DFT results

| crystal | space group | theory | formation energy [eV per atom] |
|---|---|---|---|
| HfTaNb14 | Cmmm | r²SCAN | 0.0 |
| SrAgAs | P63/mmc | r²SCAN | -0.9 |
| AgHg2GaTe4 | I-42m | r2SCAN+rVV10 | -0.2 |
| Nb3N2 | R-3c | r²SCAN | -1.1 |